According to r2SCAN, a random zinc-blende CdTe0.667Se0.333 alloy has a unit-cell edge length a of 6.413 angstrom, an average Cd-Se bond length, d<sub>avg</sub> of 2.681 angstrom and an average Cd-Te bond length, d<sub>avg</sub> of 2.828 angstrom.
According to r2SCAN-D4//ωB97X-D3(BJ), the gas-phase dissociative electron attachment e⁻ + IrCp(cod) → Ir(cod) + Cp⁻ (cod: 1,5-cyclooctadiene) (remark: not checked against measurements) has a thermochemical threshold at 0 K of 3.08 eV.
At the rev-vdW-DF2 on r2SCAN+rVV10 geometries level, the reaction Si-O + HBr → Si-Br + H-O of one molecule with one Si-O bond in SiO<sub>2</sub> glass (for the bond with the lowest-lying transition state identified) (remark: barely checked against measurements; a learned potential made the glass; probably about 0.2 eV too low, to judge by coupled cluster on molecules) shows an activation energy relative to the molecule's lowest-energy state next to the bond of 0.84 eV.
At the rev-vdW-DF2 level, Sb in place of one Al atom 2.2 Å below the Al/Ir-terminated IrAl(110) surface (remark: this method missed its lab check on pure metals) shows a Sb-on-Al defect formation energy E<sub>f</sub> (chemical potentials: gas-phase SbH<sub>3</sub> − 3/2 H<sub>2</sub> for Sb, elemental solid for Al) of 1.56 eV and a segregation energy relative to the equivalent site 4.4 Å below the surface (negative if this site is favored) of -0.76 eV.
According to a collision-limit estimate on ωB97M(2)//PBE0-D3(BJ), the gas-phase reaction ZrCp(OiPr)3 → ZrCp(OiPr)2 + OiPr (remark: not checked against measurements) has a log10(k∞,max/s⁻¹) at 200 °C of -30.2, a log10(k∞,max/s⁻¹) at 300 °C of -21.4 and a log10(k∞,max/s⁻¹) at 400 °C of -15.2.
According to LAK on r2SCAN geometries, an O atom (bonded to 3 In; 3.05 Å from the defect) at an O vacancy holding two H (charge +2; as one H on metal and a hydroxyl; the missing O was bonded to 1 In and 2 Ga; nearest metals Ga at 1.8 Å, Ga at 1.9 Å, In at 2.4 Å, Ga at 3.4 Å and In at 3.8 Å) in amorphous In-Ga mixed oxide with a molar In-to-Ga ratio of 1:1 (remark: such values missed their lab check; a learned potential made the glass; the sign means little, as η is near 1) has a C_Q (e²qQ/h) of ¹⁷O of 3.24 MHz.
At the HSE06 ΔSCF on r2SCAN geometries level, an In atom (with a share of the trapped electrons; neighbours O at 2.17, 2.18, 2.18 and 2.28 Å; nearest metal Zn at 2.86 Å; 1.93 Å from the defect) at an O vacancy (charge 0; the missing O was bonded to 2 In and 2 Zn; nearest metals Zn at 1.6 Å, Zn at 1.8 Å, In at 1.9 Å, In at 2.8 Å and Zn at 2.9 Å) in amorphous In-Zn mixed oxide with a molar In-to-Zn ratio of 1:3 (remark: not checked against measurements; a learned potential made the glass) shows an indium 3d core-level binding energy minus its mean value in the film without defects of 0.03 eV.
At the r2SCAN+rVV10 level, PH<sub>3</sub> on θ = 0.25 ML O (hcp hollows, 2×2) on Ru(0001) (molecularly adsorbed at 0.99 per nm²) (remark: not checked against measurements; at best metastable, as a reacted form is lower in r2SCAN+rVV10) shows an electronic adsorption energy ΔE<sub>ads</sub>, exothermic negative of -2.02 eV.